First-principles data

| crystal | space group | functional | D(EF) [per eV per atom] |
|---|---|---|---|
| La2GeAs | Cmcm | r²SCAN+rVV10 | 0.41 |
| Sc5Co4Sn | P4/mmm | r²SCAN | 0.31 |
| AgTaS3 | Cmcm | r²SCAN | 0.012 |
| La2Zn3Si | Fmmm | r²SCAN | 0.62 |
| La2ScInO | P4/mmm | r²SCAN | 0.78 |
| Y2Se | Cmcm | r²SCAN+rVV10 | 0.67 |
| VRhPt | C2/m | r²SCAN | 0.57 |
| Ti6CuGa5 | Cmmm | r²SCAN | 0.62 |
| Mg5TiAu6 | Immm | r²SCAN | 0.42 |
| Sr2PtSbN | P4/mmm | r²SCAN+rVV10 | 0.26 |
| Pd3Pt2Bi2 | C2/m | r²SCAN | 0.59 |
| Mn2Ru3Ga | Cmmm | r²SCAN | 0.70 |
| Ni6Ga2H | Fm-3m | r²SCAN | 0.66 |
| NH4ReCl6 | C2/c | r²SCAN+rVV10 | 0.32 |
| CuAu12Al6 | R-3 | r²SCAN | 0.36 |
| La3Cu2Sn3 | Cmcm | r²SCAN | 0.48 |
| Nb2VS6 | C2/m | r²SCAN+rVV10 | 0.37 |
| Y4Rh3Si | Pmm2 | r²SCAN | 0.52 |
| La12Co5Pt | C2/m | r²SCAN+rVV10 | 0.93 |
| Sc5Mg4 | P63/mcm | r²SCAN | 1.00 |
| GaCr4Te8 | F-43m | r²SCAN+rVV10 | 0.37 |
| TaRh2Te6 | C2/m | r²SCAN+rVV10 | 0.41 |
| HfMoGe | Pnma | r²SCAN | 0.36 |
| PaFeSi2 | Pnma | r²SCAN | 0.69 |